At the r2SCAN+rVV10 level, KErBr4 in P2/c shows a self-trapped hole level depth of 2.32 eV, a self-trapping energy of the hole polaron of 0.86 eV and an activation energy for hole hopping of 0.293 eV.
According to r2SCAN+rVV10, orthorhombic Zr3S(0 2 1) in Cmcm has a work function Φ of 3.78 eV.
At the the study of a defect (r2SCAN, against HSE06's band edges) level, the point defect Co_i in monoclinic CuGaOS in P21/c shows a defect formation energy E_f (E_F at midgap, most favorable chemical potentials) of 1.88 eV and a ΔE_f of the interstitial (E_F at mid-gap, μ of the pure element) of 1.41 eV.
In experiments on YTaO4 (M' monoclinic, P2/c), the density is 7.55 g/cm³ (lightly doped phosphor). At the r2SCAN+rVV10 level, M'-yttrium orthotantalate in P2/c shows a crystallographic density D_x of 7.59 g/cm^3, a formation energy ΔE_cp relative to the most competing phases of -70 meV/atom and an atomization energy per atom of 7.60 eV/atom.
According to the study of doping limits (r2SCAN, against HSE06's band edges), beta-carborundum has an E_F − E_V at the p-type doping limit of -0.60 eV and an n-type pinning energy below the CBM of -2.34 eV.
According to r2SCAN meta-GGA, trigonal BiRu2O6 in P-31m has a theoretical energy gap of 0.20 eV.
At the r2SCAN meta-GGA level, Heusler Ni2TiIn shows an rms electron velocity at the Fermi level of 3.09 10⁵ m/s, a plasma frequency ω_p along a of 3.96 eV, an intraband plasma frequency for b-axis polarisation of 3.96 eV and a Drude plasma frequency for E ∥ c of 3.96 eV.
According to r2SCAN meta-GGA, ZrAl3-type MnPd3(1 1 4) has a surface energy of 1.51 J/m².
At the r2SCAN meta-GGA level, orthorhombic NiIrGe2 in Pmn21 shows a crystallographic density D_x of 11.27 g/cm^3, a formation energy ΔE_cp relative to the most competing phases of -20 meV/atom, an atomization energy per atom of 5.22 eV/atom and a DOS(E_F) of 0.16 per eV per atom.
At the HSE06 hybrid DFT level, rhombohedral RbSmSe2 in R-3m (remark: 4f levels left out) shows a theoretical energy gap of 2.65 eV.
According to r2SCAN meta-GGA, hexagonal Hf2CoAl3 in P63/mmc has a formation energy of -0.52 eV/atom.
According to DFT (PBEsol), hexagonal Sc2InN(10-11) in P63/mmc has a surface energy of 1.42 J/m².